B1 MgO, substitutional gold on the magnesium site, N↑ − N↓ equivalent to 2 μB at q = +1 and 1 μB at q = 0 / r2SCAN + one-dimensional multiphonon theory with HSE06 coupling (remark: the spin is unsure; the carrier changes its orbital on the way; from an extrapolated curve; other routes probably dominate; such values missed their lab check badly, and real capture can be far faster) / electron-capture cross section of the +1 charge state at 300 K, direct multiphonon process: 1e-22 cm²
BN [No. 216], boron self-interstitial, N↑ − N↓ equivalent to 1 μB at q = 0 and 0 μB at q = -1 / DD-r2SCAN + one-dimensional multiphonon theory with HSE06 coupling (remark: such values missed their lab check badly, and real capture can be far faster) / electron-capture cross section of the 0 charge state at 300 K, direct multiphonon process: 4.3e-20 cm²
β-N₄Si₃, hydrogen–hydrogen complex (Hᵢ–Hᵢ), μ_tot(q = -1) = 1 μB, μ_tot(q = -2) = 0 μB, q = -2 in a metastable atomic configuration / r2SCAN + one-dimensional multiphonon theory with HSE06 coupling (remark: one charge is never the lowest (negative U); the pair isn't bound at some charges; from an extrapolated curve; other routes probably dominate; such values missed their lab check badly, and real capture can be far faster) / direct multiphonon-emission cross section for valence-band hole capture at 300 K, q = -2: 1.9e-22 cm²
HfO₄Si [No. 141], substitutional vanadium on the hafnium site, N↑ − N↓ equivalent to 2 μB at q = -1 and 3 μB at q = -2 / HISS + one-dimensional multiphonon theory with HSE06 coupling (remark: from an extrapolated curve; the repulsion is overstated; such values missed their lab check badly, and real capture can be far faster) / electron-capture cross section of the -1 charge state at 300 K, direct multiphonon process: 1.1e-22 cm²